formula & space group & case & functional & remark & result \\
\hline
Cu impurity at the bcc W Σ5 (310)[001] symmetric tilt GB & - & solute in place of W, solute density per area 6.3 nm⁻² & r²SCAN & the solute changed the boundary's structure & smallest distance between an copper atom and any tungsten atom 2.50 Å; Bader charge of the Cu solute -0.73 e; GB expansion along the plane normal, referenced to the clean GB -0.53 Å \\
non-crystalline HfO$_2$ on top of a single WS$_2$ monolayer & - & O atom (bonded to 3 Hf at 2.04 to 2.23 Å; 4.4 Å from the defect's centre; 6.6 Å into the amorphous HfO2 from the interface) at an O vacancy (charge +2; 5.2 Å into the amorphous HfO2 from the interface) in a stack & r2SCAN ΔSCF on HSE06+D3(BJ) geometries & atoms' shifts narrowly missed their lab check; one small model of the interface; includes a wider rearrangement of the stack & core-level shift (CLS) of O 1s from its mean binding energy inside the pristine (defect-free) amorphous HfO$_2$ 0.32 eV \\
amorphous In-Ga-O with In:Ga = 1:2 & - & O atom (bonded to 2 In and 2 Ga; 3.02 Å from the defect) at an O vacancy holding one H (charge +1; as H on metal; the missing O was bonded to 1 In and 2 Ga; nearest metals Ga at 1.7 Å, In at 2.0 Å, Ga at 2.6 Å, Ga at 3.3 Å and In at 3.4 Å) & r²SCAN & such values missed their lab check; a learned potential made the glass & ¹⁷O quadrupole coupling constant (C_Q) 1.35 MHz; η$_Q$ 0.49 \\
Pd ad-cluster of 3 atoms on Pt(111) & - & lowest-lying isomer found, unreacted with the support & r2SCAN+rVV10 & this method missed its lab check; the program warned about an electronic state; this method wrongly makes the bulk metal magnetic & formation energy per metal atom (reference: bulk metal) 0.51 eV \\
Mo-substituted In$_2$O$_3$ (Ia-3, 1.56% of In atoms replaced, dopant density 4.8×10²⁰ cm⁻³) & - & ordered array of neutral impurities, 6 nearest-neighbor O, pure host's r2SCAN lattice, local symmetry -3, spin-orbit coupling neglected & LAK on r2SCAN geometries & not checked against measurements; another form is close in energy, and other methods may prefer it; dopant states pin the Fermi level, so the carrier count is an estimate & E$_F$ − E$_C$ (rigid-band approximation, undoped host at the same electron concentration) 0.402 eV; N(E$_F$) of the undoped host with rigid bands filled to the same electron concentration 5.8e+20 per eV per cm³ \\
Si(100)-(2×1), with one NH2 and one H on each dimer, and every NH2 on the same side of the row & - & band of the rock of NH2 bonded to Si (2 modes per cell) at the reacting site after the step N-H* + SiMe3(NMe2) → N-SiMe3* + HNMe2, 1.2 nm² cell & PBEsol & not checked against measurements; the product may have lower forms; rough, from few k-points & IR intensity per cell summed over both in-plane directions 100 km/mol \\
reaction Co(tmeda)Cl2(g) + 5/2 Al(CH3)2Cl(g) → CoAl(s) + 3/2 AlCl3(g) + 9/2 C2H2(g) + 2 HCN(g) + 10 H2(g) & - & tmeda: tetramethylethylenediamine & RPBE//rev-vdW-DF2 & this method missed its lab check, putting depositions too far uphill & ΔE$_{elec}$ of reaction 14.07 eV; free energy of reaction, ΔG$_r$, at 200 °C and a partial pressure of 1 bar for each gas 2.67 eV; free energy of reaction, ΔG$_r$, at 300 °C and a partial pressure of 1 bar for each gas 0.80 eV; free energy of reaction, ΔG$_r$, at 400 °C and a partial pressure of 1 bar for each gas -1.09 eV \\
SiH$_3$N(CH$_3$)$_2$/NiSi(111) adsorption system (Ni/Si-terminated, 7.8 Ni/nm² preadsorbed) & - & 1.16 nm² surface supercell & RPBE//rev-vdW-DF2 & the same calculation in rev-vdW-DF2 missed its lab check on clean surfaces; an adsorbed state may be short-lived; it may split as it lands & adsorption energy ΔE$_{ads}$ (exothermic negative) -1.16 eV \\
CO adsorbed on a β-Si$_3$N$_4$(10-10) surface terminated with 4.5 NH$_2$ nm⁻² and 4.5 NH nm⁻² & - & associative (non-dissociative) adsorption at 0.76 nm⁻² & rev-vdW-DF2//r2SCAN+rVV10 & not checked against measurements & adsorbate binding energy E$_b$ (more negative = stronger binding) -0.19 eV \\
HF-modified H:Si$_{0.5}$Ge$_{0.5}$(100)-(2×1) (2.4 added HF/nm², originally one H per dimer atom) & - & recoil ejection of F from the surface, F recoil perpendicular to and away from the surface, outermost site, 1 F–Si surface bond, cell area 1.22 nm², 0 K & r²SCAN & Bader's method divides the host's own bonds unreliably & average net atomic charge (Bader) per Si atom bonded to it before the recoil is applied 2.46 e \\
the transition state of the gas-phase protolysis Co(EtCp)2 + N2H4 → Co(NH2NH)(EtCp) + EtCpH & - & doublet path; EtCpH: 1-ethylcyclopentadiene & ωB97X-D3(BJ) & - & imaginary frequency ν‡ (absolute value) 551 cm-1; Hirshfeld partial charge summed over the first reactant's atoms 0.07 e; α minus β electron population on the first reactant's atoms 1.03 \\
AlH3(N(CH3)3) adsorbed on Al/Sc-terminated Al3Sc(111) precovered with 2.5 (MeCp) per nm² & - & 2.03 nm² surface supercell & r2SCAN+rVV10//rev-vdW-DF2 & the same calculation in rev-vdW-DF2 missed its lab check on clean surfaces; the surface itself rearranges; the layer rearranges into a higher form than its reference, and a lower one may exist; it may split as it lands; an adsorbed state may be short-lived; may include a further rebuilding of the surface; the clean surface's cell may differ in width; it binds differently on the clean surface & shift in adsorption energy vs. the clean surface (positive if weaker) 0.69 eV \\
polar orthorhombic ZrO$_2$ (space group Pca2_1) with 6.25% of the cations replaced by Y and 6.25% by V & - & stress-free, one Zr$_{28}$Y$_2$V$_2$O$_{64}$ SQS, homogeneous ferroelectric reversal, oxygen shifting across the cation planes via the Pbcm phase & r²SCAN & the same calculation in r2SCAN+rVV10 missed its lab check; real films switch at far lower fields & E$_c$,int from the path's maximum slope, forward direction 10.2 MV/cm; intrinsic E$_c$ from the steepest slope of the path (backward) 8.7 MV/cm \\
Sn_Ga near the a-HfO$_2$/a-InGa$_3$Zn$_2$O$_8$ interface & - & 6.3 Å into the amorphous InGa3Zn2O8 from interface 1, at a site bonded to 5 O, Fermi level at the VBM of amorphous InGa3Zn2O8, against grey Sn and α-Ga & HISS & one site in one model; a hybrid's energy for a metal is a doubtful reference; not checked against measurements & ΔE$_f$, charge state +1 -1.94 eV \\
HfO$_2$ (polar orthorhombic Pca2₁) doped with In on 6.25% of the cation sublattice and charge-balanced by vacancies on 1.56% of O sites & - & +2% biaxially strained (111) film, disorder represented by a single Hf$_{30}$In$_2$O$_{63}$ SQS, concerted polarization flip via Pbcm as the oxygens pass between cations from one side of their plane to the other & r²SCAN & not checked against measurements & energy barrier for polarization reversal 208.7 meV per formula unit; energy of the polarization-reversed state with respect to the starting state, for a fixed dopant arrangement 13.1 meV per formula unit; spontaneous polarization P$_s$ (half the switched charge along c) 72.8 μC cm⁻² \\
pristine RuAl(110) & - & ordered monolayer of the phosphonic acid C8H19O3P (R-PO(OH)2 → RPO3H* + ½ H2, R = octyl), packing density 3.19 molecules/nm², 2 per supercell & r2SCAN+rVV10 on rev-vdW-DF2 geometries & this kind of calculation missed its lab check; r2SCAN+rVV10's magnetism here may be an artefact; such changes were mostly too negative & work function shift relative to the uncoated surface -1.41 eV \\
Ru$_2$Al$_3$ & No. 139 & vacancy-mediated Fe diffusion, on the Al sublattice, in a pair with one Al vacancy & r²SCAN & not checked against measurements & binding energy of the solute–vacancy pair (positive values mean binding) 0.07 eV \\
an O vacancy in amorphous InGaZnO4 of low density (4.75 g/cm³) & - & mean over sites & HSE06 (relaxed in HSE06) + transition-state theory with r2SCAN prefactors & a learned potential made the glass; not checked against measurements & log10(k/s⁻¹) for the lowest-barrier vacancy jump at 100 °C, q = +2 2.7; log10(k/s⁻¹) for the lowest-barrier vacancy jump at 250 °C, q = +2 5.6; log10(k/s⁻¹) for the lowest-barrier vacancy jump at 400 °C, q = +2 7.2 \\
alpha-GaN & - & Mg–Mn defect pair (Mg$_\text{Ga}$–Mn$_\text{Ga}$), most stable geometry for each charge state & HSE06 & not checked against measurements & trace of the relaxation volume tensor for q = +1, E$_F$ at the VBM 1.4 Å^3; Ω$_{rel}$ for q = +1 with E$_F$ at the conduction-band minimum 7.5 Å^3; ∂E^f/∂ε$_{biax}$, (001) plane, tensile ε > 0, q = +1, E$_F$ = VBM -66 meV/%; rate of change of formation energy with axial tensile strain, stress applied along [100] only, charge +1, electron chemical potential at the valence band maximum -22 meV/% \\
C & No. 227 & Al-vacancy complex (Al$_\text{C}$–v$_\text{C}$), charge 0, spin 1/2, about Cs symmetry, nucleus: C with 4 C at 1.53 to 1.54 Å, 5.17 Å from the atom with the most spin, mean of 2 alike & DD-PBE0 on HSE06 geometries & - & carbon-13 contact hyperfine coupling 7.90 MHz; anisotropic ¹³C HFC A$_{aniso}$ (A∥ = A$_{iso}$ + 2A_aniso) 2.06 MHz; atomic spin population (Voronoi partitioning) 0.014 electrons \\
Rh(Me-amd)(CO)2 adsorbed on Rh(111) precovered with 6.4 CH3 per nm² & - & 1.57 nm² cell, Me-amd: N,N'-dimethylacetamidinate & rev-vdW-DF2 & - & d(C–O) in the adsorbate 1.19 Å \\
gas-phase proton-transfer reaction SiF$_2$(OH)$_2$ + H$_2$O → SiF(OH)$_3$ + HF & - & - & ωB97M-V//ωB97X-D3(BJ) & this method missed its lab check on activation energies & activation enthalpy at 298 K relative to the separated reactants on the singlet surface 82.3 kJ mol⁻¹ \\
perovskite-type SrTiO$_3$/CaTiO$_3$ superlattice with (001) interfaces & - & alternating layers 1 and 3 cation planes thick, mechanically free & LDA & not checked against measurements & total energy relative to the perovskite end members (0.25 SrTiO$_3$ + 0.75 CaTiO$_3$) 40.5 meV per formula unit \\
gas-phase abstraction Ni(dmap)_2 + CH$_3$ → Ni(CH$_3$N(CH$_3$)CHCH(CH$_3$)O)(dmap) + CH$_4$, dmap = 1-dimethylamino-2-propoxide & - & dmap: 1-dimethylamino-2-propoxide & ωB97M-V//ωB97X-D3(BJ) (ωB97X-V for some structures) & this method missed its lab check on transition metals' reaction enthalpies; spin-contaminated & heat of reaction ΔH at 298 K -49.6 kJ mol⁻¹; molar Gibbs energy change on reaction at 100 °C and a pressure of 1 bar -60.5 kJ mol⁻¹; molar Gibbs energy change on reaction at 200 °C and a pressure of 1 bar -62.7 kJ mol⁻¹; molar Gibbs energy change on reaction at 300 °C and a pressure of 1 bar -64.7 kJ mol⁻¹; molar Gibbs energy change on reaction at 400 °C and a pressure of 1 bar -66.5 kJ mol⁻¹ \\